Computed values

Formula & Space group & System & Functional & Result \\
\hline
VGaO4 & I-4 & - & PET-OMat-S (machine-learned potential) & lowest optical-branch frequency at the BZ center (negative for an imaginary mode) 96.72 cm-1 \\
Cu2YMg & P4/mmm & in the MgScCu2 lattice & GGA-PBEsol & in-plane ρ_0 × λ (⊥ c) 10.61 10⁻¹⁶ Ω m²; ρλ figure of merit for c-axis transport 8.704 10⁻¹⁶ Ω m² \\
VTaZrSi6 & P2 & - & r²SCAN & λ 0.251; electronic mean free path ℓ at room temperature 13.64 nm \\
Ag3Zn & Pmmm & in the MgAg3 lattice & r²SCAN & avg. NN distance r_NN 2.856 Å; average distance from the Zn site to its 12 nearest neighbors 2.909 Å \\